Simulation summary

Mg3ZnAl3 [P63/m] by PET-MAD-S 1.6 (machine-learned potential) → formation energy per atom 0.01 eV per atom
monoclinic Al₄SeS₃Te₂ [No. 8] by PET-OMAD-S+D3(BJ) (machine-learned potential) → formation energy per atom -0.81 eV per atom
rhombohedral InSbGeTe₄ [No. 160], 2D sheet, 1-layer-thick film by rev-vdW-DF2 → formation energy per atom -0.11 eV per atom
orthorhombic Pb₄Se₃Te [No. 69] by vdW-DF-cx (remark: doubtful: it includes the strain energy of another functional's geometry) → formation energy per atom -0.56 eV per atom
tetragonal La₅Ag₄Sn [No. 123] by r²SCAN → formation energy per atom -0.37 eV per atom
monoclinic Ta₂NbVO₁₀ [No. 6] by r²SCAN → formation energy per atom -2.78 eV per atom
Ti2Ru4PtAl3 [R3m] by r²SCAN+SOC (remark: doubtful: it includes the strain energy of another functional's geometry) → formation energy per atom -0.95 eV per atom
tetragonal CdSn₄Te₅ [No. 87] by MS1 (remark: doubtful: it includes the strain energy of another functional's geometry) → formation energy per atom -0.25 eV per atom
orthorhombic CsRbLi₂Br₄ [No. 44] by DFT-LDA → formation energy per atom -1.91 eV per atom
B10N8AsP [C222] by HSE → formation energy per atom -0.72 eV per atom
monoclinic Sn₅HgSe₆ [No. 12] by optPBE-vdW (remark: doubtful: it includes the strain energy of another functional's geometry) → formation energy per atom -0.37 eV per atom
WPd3 [Pmmn] by SevenNet-0 (machine-learned potential) → formation energy per atom -0.09 eV per atom